Compound & Symmetry & System & Method & Remark & Result \\
\hline
Pd$_{8}$Cu$_{3}$ & C2/m & - & HSE06 & - & density of states within about 0.4 eV of the Fermi level 0.755 states/eV per atom \\
TiV$_{3}$Mo$_{4}$Pd$_{4}$ & I4mm & - & r2SCAN-L & - & formation energy -0.20 eV per atom \\
triclinic VWS2Se2 & #1 & Bi(S) center (site 4 of 4), 1 in 8 & v2-sregTM & doubtful: the cells may differ in a second way, such as a distortion that only some of them made, so their differences needn't come from the stated change & density of states within about 0.4 eV of the Fermi level 0.519 states/eV per atom \\
rutile MoO2 & P42/mnm & (110) surface, 3.5 Å film & PBEsol & - & surface energy 1.67 J/m² \\